Simulation summary

Q: What does HSE06 give for Al vacancy with 3 added H atoms near the amorphous Al2O3/amorphous InGaZnO4 interface (a-Al2O3 side of interface 1, d = 1.8 Å) (remark: one site in one model; not checked against measurements)?
A: The binding energy (positive if bound) relative to 3 free H atoms (charge 0 before and after) is 15.37 eV and the binding energy (positive if bound) relative to 3 free H atoms (Fermi level at the VBM of amorphous InGaZnO4) is 15.37 eV.

Task: estimate the HISS result for V_Si–3H near the a-SiO2/a-InGaZnO4 interface (a-SiO2 side of interface 1, d = 1.8 Å) (remark: one site in one model; includes a wider rearrangement of the stack; not checked against measurements).
Answer: binding energy (positive if bound) relative to 3 free H atoms (charge +2 before and after) 12.61 eV, binding energy (positive if bound) relative to 3 free H atoms (charge +1 before and after) 13.14 eV, binding energy (positive if bound) relative to 3 free H atoms (charge 0 before and after) 13.41 eV, binding energy (positive if bound) relative to 3 free H atoms (Fermi level at the VBM of amorphous InGaZnO4) 13.99 eV and binding energy (positive if bound) relative to 3 free H atoms (Fermi level at mid-gap of amorphous InGaZnO4) 13.29 eV

Q: What does r2SCAN give for a Si vacancy with added 3 H near the interface of HfO2/SiO2 on Si0.75Ge0.25(001) strained to Si (Si0.75Ge0.25 side, 3.1 Å from interface 1, i.e. the upper (001) face of Si0.75Ge0.25 meeting SiO2) (remark: one site in one model; a nearby site is lower; a lower state of another sort isn't counted; not checked against measurements)?
A: The binding energy (positive if bound) relative to 3 free H atoms (charge -1 before and after) is 9.09 eV.

Task: estimate the HSE06 result for In vacancy with 3 added H atoms near the amorphous HfO2/amorphous In2O3 interface (a-In2O3 side of interface 1, d = 3.0 Å) (remark: one site in one model; includes a wider rearrangement of the stack; a broken-symmetry spin state; not checked against measurements).
Answer: binding energy (positive if bound) relative to 3 free H atoms (charge +2 before and after) 13.42 eV

Task: estimate the r2SCAN result for a Ga vacancy with added 3 H near the interface of Al2O3 on GaN(0001) (0.8 Å from the Al2O3/Ga-face GaN(0001) interface (interface 1), on the GaN side) (remark: one site in one model; the defect moves or rebonds away from this site; includes a wider rearrangement of the stack; not checked against measurements).
Answer: binding energy (positive if bound) relative to 3 free H atoms (charge +3 before and after) 10.07 eV, binding energy (positive if bound) relative to 3 free H atoms (charge +2 before and after) 10.08 eV, binding energy (positive if bound) relative to 3 free H atoms (charge +1 before and after) 12.83 eV and binding energy (positive if bound) relative to 3 free H atoms (Fermi level at the VBM of GaN) 10.63 eV